Simulation summary

LaCoNi₄ (Cmmm) by r2SCAN+DMFT at 600 K with a fixed double counting, paramagnetic, with an assumed rate for phonons (remark: with mostly assumed scattering) => S(600 K) from paramagnetic DMFT -12 uV/K
Mn₂CoAl (F-43m) by r2SCAN+DMFT at 600 K with a fixed double counting, paramagnetic, with an assumed rate for phonons (remark: sensitive to the assumed scattering) => S(600 K) from paramagnetic DMFT 20 uV/K
Heusler Ni2MnSb (Fm-3m), j: 1.2, double counting: fixed, bands: r2scan, kelvin: 600 by r2SCAN+DMFT at 600 K with J = 1.2 eV and a fixed double counting, paramagnetic, with an assumed rate for phonons (remark: sensitive to the assumed scattering) => S(600 K) from paramagnetic DMFT 17.8 uV/K